First-principles data

We ran HSE06 on Co on the Ga site (CoGa) in wurtzite gallium nitride (P6<sub>3</sub>mc) (charge 0, spin 2, about Cs symmetry, nucleus: Ga with 4 N at 1.94 to 1.96 Å, 3.16 Å from the atom with the most spin) (remark: the isotropic part lacks core polarization) and found that its principal value of A(⁶⁹Ga) closest to zero is 3.83 MHz, its intermediate-magnitude principal value of the ⁶⁹Ga hyperfine tensor is 4.71 MHz and its ⁶⁹Ga principal hyperfine coupling constant (largest in magnitude) is 8.46 MHz.